We ran r²SCAN molecular dynamics on the recoil ejection of Si from the surface of rearranged form of bare β-Si3N4(0001) (kick along the outward normal to the Si atom, which has 4 Si-N bonds to the surface and lies 0.61 Å below the highest atom, 1.50 nm² cell at 0 K, one trajectory after a recoil of 19.68 eV) and found that its rise of the Si (at 43.07 fs) is 3.54 Å, its rise of the Si (at 53.1 fs) is 4.03 Å, its rise of the Si (at 66.2 fs) is 4.56 Å, its rise of the Si (at 80.64 fs) is 5.02 Å and its rise of the Si (at 100.58 fs) is 5.54 Å.
When the recoil ejection of Si from the surface of bare NiSi(010), in the setting Pnma, whose b is the shortest axis (kick along the outward normal to the Si atom, which has 4 Si-Ni and 1 Si-Si bonds to the surface and lies 0.01 Å below the highest atom, 1.13 nm² cell at 0 K, one trajectory after a recoil of 7.208 eV) is calculated with r²SCAN molecular dynamics, the rise of the Si (at 77.07 fs) is 3.51 Å, the rise of the Si (at 102.76 fs) is 4.04 Å and the rise of the Si (at 135.76 fs) is 4.53 Å.